Computed values

Crystal & Symmetry & System & Theory & Remark & Electron band mass [m_e] \\
\hline
monoclinic potassium thallium sulfide KTlS & P2_1/m & - & r²SCAN+SOC & - & 0.44 \\
cubic magnesium beryllium mercury sulfide MgBeHg6S8 & F-43m & - & MVS & - & 0.17 \\
monoclinic lutetium scandium tantalum oxide LuScTa2O8 & P2 & - & GGA-PBEsol & - & 1.71 \\
SrCa2In4O9 & R32 & - & GGA-PBEsol & - & 0.31 \\
Au3VSe4 & P-43m & - & DFT-LDA & - & 1.34 \\
tetragonal gold gallium selenide AuGaSe2 & I-42m & - & GGA-PBEsol & - & 0.46 \\
tetragonal ordered TlBr0.8I0.2 & I4/mmm & - & BEEF-vdW & - & 0.36 \\
tetragonal ThCs2I2Br4 & I4/mmm & - & GGA-PBEsol & - & 1.19 \\
monoclinic NaPSe3 & C2/m & - & r²SCAN & doubtful & 1.21 \\
SiGe4C3 & I-42m & - & GGA-PBEsol & doubtful: the gap is so narrow that the bands may be inverted & 0.15 \\
trigonal SnLi6Si2F18 & P3 & - & HSE & - & 1.40 \\
As2OSeS & C2/m & - & rev-vdW-DF2 & - & 0.32 \\
trigonal VBaAsO6 & P312 & - & r²SCAN & - & 1.11 \\
orthorhombic molybdenum indium oxide MoInO4 & Cmmm & - & GAM & doubtful & 1.65 \\
tetragonal potassium silver chloride K4AgCl5 & I4 & - & HLE16 & - & 0.87 \\
monoclinic La5NO2Se2S2 & C2/m & - & GGA-PBEsol & - & 1.10 \\
monoclinic lanthanum lutetium oxide LaLuO3 & C2/m & - & GGA-PBEsol & - & 1.21 \\
LaPtI & P-3m1 & - & mBEEF & - & 1.52 \\
Hf3PtSe8 & C2/m & - & N12 & - & 0.44 \\
orthorhombic CoPS & Pmn2_1 & - & r²SCAN+rVV10 & - & 0.75 \\
rhombohedral Zn2GeO4 & R-3 & - & GGA-PBEsol & - & 0.27 \\
rhombohedral lithium barium arsenide Li4BaAs2 & R-3m & - & mBEEF & - & 0.46 \\
triclinic SbAsN2O2 & P1 & - & mBJ & - & 0.76 \\
triclinic NbSe2IBr & P-1 & 2D slab, 1 ML & HSE12s & - & 0.81 \\